DFT results

HSE06 predicts that Cl on O's site next to a vacancy of O in monoclinic ZrO2 in P21/c (charge -2, spin 1/2, on the O site with 4 Zr at a mean 2.21 Å and the O site with 3 Zr at a mean 2.09 Å, about C1 symmetry, nucleus: Zr with 7 O at 2.06 to 2.25 Å, 3.44 Å from the atom with the most spin) (remark: hardly checked against measurements for such a metal; much of the isotropic part may be the PAW potential's error; the isotropic part is numerically unsure by about 3 MHz; the orbital term is left out, and may be large; the isotropic part lacks core polarization) has an isotropic ⁹¹Zr hyperfine coupling a of -6.04 MHz.